Simulation summary

Crystal; Symmetry; Case; Method; Remark; Result
monoclinic AlGa3Zr3; C2/m, monoclinic; (100) facet, d_slab = 9.7 Å; DFT (r2SCAN); -; density of states within about 0.2 eV of the Fermi level 0.424 states/eV per atom
tetragonal ordered KNa0.5Li0.5Te; P-4m2, tetragonal; neutral Li_Na, simulation box of 48 atoms; DD-r²SCANH; -; "calculated widest gap near the Fermi level 4.035 eV; calculated gap between filled and empty levels 4.035 eV"
Zn6SSe2Te3; Cm; neutral S-on-Te antisite (site 2 of 3), 24-atom cell, from the pure elements; DFT (PBEsol); -; defect formation energy -0.79 eV
rhombohedral Ga7Te10; R32, rhombohedral; Ge_Te (site 1 of 5), 1 out of 20; DSH; -; calculated widest gap near the Fermi level 0.978 eV
trigonal HgCd2Mg3Te6; P3m1, trigonal; neutral Cd_Hg, 48-atom cell, μi = μi(pure element); PET-MAD-S 1.6+D3(BJ) (machine-learned potential); -; defect formation energy -0.71 eV
orthorhombic Al2InSc3N6; Pmmm, orthorhombic; B_Al, 1 out of 8; DFT (r2SCAN); -; "lattice constant a 3.092 Å; lattice constant b 4.456 Å; lattice constant c 9.436 Å; mean distance from the doped site to its 6 nearest neighbours 2.246 Å; change in volume per atom 1.750 %"
hexagonal CmCl3; P63/m, hexagonal; (0001) facet, d_slab = 8.2 Å; optPBE-vdW; -; calculated band gap 2.33 eV
tetragonal TlAuS2; P4/mbm, tetragonal; -; vdW-DF3-opt2; -; volume 24.4 Å³ per atom
hexagonal V7Ta3Ge6; P-62m, hexagonal; In_Ge (next to 2 Ge, 2 Ta and 7 V), 1 out of 12; vdW-DF2; -; density of states within about 0.4 eV of the Fermi level 0.724 states/eV per atom
tetragonal Ca8As5Se; I-4, tetragonal; Bi_As (site 1 of 2), 1 out of 10; SG4; -; substitution energy 0.82 eV
Ag6InAl; R-3; (11-20) surface, 3.8 Å film; DFT (PBEsol); -; work function 4.42 eV
tetragonal Sn4AgSe5; I4/m, tetragonal; -; DFT (r2SCAN); -; energy of formation -0.37 eV per atom
tetragonal Al4Ni3Ru; P4/mmm, tetragonal; (110) facet, d_slab = 6.2 Å; PET-OMat-S (machine-learned potential); -; surface energy 1.69 J/m²
tetragonal MoGeSi; P4/nmm, tetragonal; (100) facet, d_slab = 8.5 Å; HISS; -; calculated band gap 0.00 eV
hexagonal ordered CrW0.5Mo0.5N2; P-6m2, hexagonal; -; DFT (PBEsol); -; lowest optical phonon at the zone centre (negative if imaginary) 118.3 cm⁻¹
tetragonal Ni2Ce2Mg; P4/mbm, tetragonal; (100) facet, d_slab = 3.7 Å; PBEsol+SOC; -; work function 2.52 eV
Mg2La8In; C2/m; (110) surface, 10.4 Å film; hybrid DFT (HSE06); doubtful: it includes the strain energy of another functional's geometry; surface energy 0.87 J/m²
triclinic ordered In0.6Ga0.4P0.8Sb0.2; P1, triclinic; neutral Ga_i, simulation box of 40 atoms; DFT (r2SCAN); -; largest shift of a host atom 0.188 Å
Fe3S; I-4; (100) surface, 8.9 Å film; HISS; doubtful; work function 4.08 eV
monoclinic Al2InN3; Cc, monoclinic; (010) facet, d_slab = 9.7 Å; DFT (LDA); doubtful: it includes the strain energy of another functional's geometry; surface energy 2.13 J/m²
hexagonal CuNi; P63/mmc, hexagonal; neutral Cu_Ni, simulation box of 36 atoms; r²SCAN+rVV10; doubtful; "density of states within about 0.4 eV of the Fermi level 0.938 states/eV per atom; net spin moment of the cell 4.973 μB"
rhombohedral Bi2Sr3S4Te2; R-3m, rhombohedral; neutral Bi_Te, 33-atom cell, μi = μi(pure element); HSE06+D3(BJ); doubtful: it includes the strain energy of another functional's geometry; defect formation energy 1.49 eV
tetragonal Ni6Fe; I4/mmm, tetragonal; (100) facet, d_slab = 4.9 Å; DFT (PBEsol); -; net moment 1.00 μB per atom
Ba3SrTa2O9; P-3m1; Y substituting for Ta, 1 in 4; hybrid DFT (HSE06); -; "calculated widest gap near the Fermi level 2.486 eV; calculated gap between filled and empty levels 1.742 eV; net spin moment of the cell 2 μB; largest spin moment on one atom 0.657 μB"